DFT results

CoPd2Ni3 (space group C2)
functional: GGA-PBEsol
density of states within about 0.2 eV of the Fermi level: 1.417 states/eV per atom
spin polarisation near the Fermi level: -78.17 %
largest spin moment on one atom: 1.921 μB

SbAlNP (space group R3m)
functional: r²SCAN
remark: doubtful: the gap is so narrow that the bands may be inverted
hole mass (harmonic mean over directions): 0.282 m_e

B1 InN, -2.25% (001) biaxial strain
functional: GGA-PBEsol
lowest optical phonon at the zone centre (negative if imaginary): 171.2 cm⁻¹

Ru3Cu (space group Pmm2), fixed Ru3Pt cell
functional: r²SCAN
mean distance to the nearest neighbour: 2.641 Å
mean distance from the Cu site to its 12 nearest neighbours: 2.699 Å